binary-encounter-Bethe (BEB) theory on Hartree-Fock orbitals with an ωB97M-V threshold run on gaseous SiCl3(NCO), name: trichloro(isocyanato)silane (remark: not checked against measurements) finished: total electron-impact ionization cross section at 100 eV = 14.3 Å², total electron-impact ionization cross section at 200 eV = 11.5 Å², total electron-impact ionization cross section at 500 eV = 6.83 Å², total electron-impact ionization cross section at 1000 eV = 4.15 Å²